According to transition-state theory on r²SCAN+rVV10, one Ar atom on free-standing monolayer 1H-WS2 with a vacancy of one W and three of its S neighbours (cut from the upper face) (remark: not checked against measurements; the defect has reconstructed, with an atom moved to another site; rough, by a factor of ten or more; no tunnelling) has a log10 of the rate of crossing the barrier through the sheet in s⁻¹ (per opening, from the gas at 1 bar, 25 °C) of -62.2, a log10 of the prefactor for crossing the barrier through the sheet in s⁻¹ (per opening, from the gas at 1 bar, 25 °C) of 5.7, a log10 of the rate of crossing the barrier through the sheet in s⁻¹ (per opening, from the gas at 1 bar, 400 °C) of -24.2 and a log10 of the prefactor for crossing the barrier through the sheet in s⁻¹ (per opening, from the gas at 1 bar, 400 °C) of 5.9.
According to transition-state theory on rev-vdW-DF2 on r²SCAN+rVV10 geometries, one Cl atom on free-standing graphene with a divacancy (remark: not checked against measurements; bonds of the sheet break open; rough, by a factor of ten or more; no tunnelling) has a log10 of the rate of crossing the barrier through the sheet in s⁻¹ (from where it lands, 25 °C) of -19.9 and a log10 of the rate of crossing the barrier through the sheet in s⁻¹ (from where it lands, 400 °C) of -2.1.